Computed values

Task: estimate the ωB97M-V//ωB97X-D3(BJ) result for gaseous Rh(CH3CH(CH3)O)F5 (remark: spin-contaminated; a ground state's spin is unsure; a species has a lower, rearranged form).
Answer: energy of the quartet relative to the doublet 2.2 kJ/mol